First-principles data

the reaction Pt(CH3)2(CO)2* → Pt(CH3)(CO)2* + CH3* on Si-terminated PtSi(011) (axes b < a < c) precovered with 2.5 H per nm² (supercell area of 1.58 nm²) was studied in harmonic transition-state theory on rev-vdW-DF2 (remark: this method missed its lab check on clean surfaces' barriers; it may split as it lands; may be too fast, as any rise to the separated fragments isn't counted), where its log₁₀ of the forward rate constant kf (s⁻¹) at 200 °C equals 10.6, its log₁₀ of the forward rate constant kf (s⁻¹) at 300 °C equals 10.8 and its log₁₀ of the forward rate constant kf (s⁻¹) at 400 °C equals 11.0.
Within r2SCAN, Br at a vacancy trap on the Al sublattice of AuAl2 (purple gold) (Fm-3m, No. 225) (Br with 4 Au and 6 Al neighbors) is found to have a net Bader charge of bromine of -0.42 e and a QTAIM atomic basin volume of Br of 23.4 Å3.
A pair made of a chlorine substitutional on oxygen and a lanthanum substitutional on zirconium in monoclinic zirconium dioxide (P21/c, No. 14) (charge +1, spin 1/2, on the O site with 3 Zr at a mean 2.09 Å, about C1 symmetry, nucleus: Zr with 6 O at 2.03 to 2.32 Å and 1 Cl at 2.49 Å, 2.32 Å from the atom with the most spin) was studied in r²SCAN on HSE06 geometries (remark: this charge is never the stable one; the isotropic part is numerically unsure by about 3 MHz; the isotropic part lacks core polarization; in a test radical the isotropic part was over 25% off the all-electron value), where its isotropic component of the ⁹¹Zr hyperfine tensor equals 6.42 MHz.
Within RPBE, magnesium at the coincidence-site-lattice interface between copper (111) and tantalum-terminated rock-salt TaN(111) (solute coverage 1 atom per 0.72 nm², 13:9 coincidence cell, 13.9° rotation, TaN strained -2.3% and -2.3%) (remark: the same calculation in r2SCAN missed its lab check; an idealized interface, with no sites tried inside the TaN; the partner has distorted; the conductor would break within itself first) is found to have a Rice-Wang embrittlement energy per solute atom, signed negative for embrittlers and positive for cohesion enhancers, solute ending up on the Cu fracture surface of -0.21 eV.